Task: estimate the r²SCAN result for Y2ScCu4Ge4 in Immm, no. 71.
Answer: average Bader charge of Y 1.66 e, average Bader charge of Sc 1.57 e, average Bader charge of Cu -0.25 e and average Bader charge of Ge -0.97 e

Q: What does r²SCAN give for ScMg2Co in P4mm, no. 99?
A: The closest Sc–Co contact distance is 2.65 Å, the closest Mg–Co contact distance is 2.72 Å and the first-neighbor distance r(Mg–Mg) is 3.16 Å.

Q: What does r²SCAN give for Ti2RuGe2 in P4/mbm, no. 127?
A: The real part of the relative permittivity at 633 nm is 8.2 and the Im(ε) at 633 nm is 21.

Task: estimate the r²SCAN result for LaRhPt4 in Cmmm, no. 65.
Answer: shear elastic modulus 80.2 GPa, Young's modulus (Y) 211 GPa, Poisson's ratio σ 0.32, calculated density 15.4 g/cc, inverse volume compressibility 193 GPa and A^U 0.16

Q: What does r²SCAN+U give for KAg2PuCl6 in R-3, no. 148?
A: The normalized first moment of the occupied Pu 5f projected density of states about the VBM is -0.63 eV, the occupation n_3p per Cl atom is 5.5 and the normalized first moment of the occupied Cl 3p projected density of states about the VBM is -2.94 eV.

Task: estimate the r²SCAN result for PtB in R-3m, no. 166.
Answer: stiffness matrix element C11 273 GPa, stiffness matrix element C12 151 GPa, stiffness matrix element C13 145 GPa, stiffness matrix element C33 442 GPa, stiffness matrix element C44 56.3 GPa and stiffness matrix element C14 -19.4 GPa

Q: What does r²SCAN give for YMg5Pd6 in P2/m?
A: The ħω_p is 5.50 eV, the root-mean-square Fermi velocity is 6.86 ×10⁵ m/s, the bulk resistivity × electron mean free path is 11.9 ×10⁻¹⁶ Ω m², the lowest plasma frequency ωp is 4.69 eV, the largest intraband plasma frequency is 5.92 eV and the product of resistivity and electron mean free path along the most favourable axis is 10.2 ×10⁻¹⁶ Ω m².

Q: What does r²SCAN + SOC give for K3NaSe2 in Ibam, no. 72?
A: The VB spin splitting is 0.00 meV, the valence-band spin-splitting constant is 0.00 eV Å, the magnitude of the conduction-band spin splitting is 0.00 meV and the CB spin-splitting coefficient α is 0.00 eV Å.